Calculated properties

| compound | symmetry | method | net moment [μB/atom] |
|---|---|---|---|
| Ni2FeTe3 | P2_1/m | r2SCAN+rVV10 | 0.45 |
| CsPuVI6 | P312 | r2SCAN+U | 0.89 |
| NaGdPo2 | R-3m | r2SCAN+rVV10 | 0.00 |
| HfIrIn | P-62m | r2SCAN | 0.02 |
| Mg3Zr3N | Fd-3m | r2SCAN | 0.14 |
| Ti3Zn2Sn | Cmmm | r2SCAN | 0.00 |
| Zr3Co2PdAl3 | P-62m | r2SCAN | 0.00 |
| K2CuPu3O12 | P-1 | r2SCAN+U | 0.28 |
| TlMn(PO4)2 | R-3 | r2SCAN+U | 0.22 |
| Ce6Mg23Sn | Fm-3m | r2SCAN | 0.09 |
| V2Ru3As2 | R3m | r2SCAN | 0.29 |
| Y2ScNi2 | C2/m | r2SCAN | 0.00 |